crystal	space group	method	volume per atom [Å^3/atom]
BaPbSb2(PO4)4(P2O7)	P3	r2SCAN+rVV10	13.0